First-principles data

## β-silicon nitride, C_Si–H_i pair, charge +1, C1 symmetry, atom: the defect's H, with 1 N as neighbours
r²SCAN results
H···N distance to the nearest acceptor that the N–H bond points toward: 2.08 Å
N···N distance to the nearest acceptor that the N–H bond points toward: 2.82 Å
angle at H between the donor N and the nearest acceptor (N) that the N-H group faces: 130 deg

## wurtzite aluminum nitride [P63mc], H_i center, charge +1, C3v symmetry, atom: the defect's H, with 1 N as neighbours
r²SCAN results
H···N distance to the nearest acceptor that the N–H bond points toward: 2.56 Å
N···N distance to the nearest acceptor that the N–H bond points toward: 3.35 Å
angle at H between the donor N and the nearest acceptor (N) that the N-H group faces: 135 deg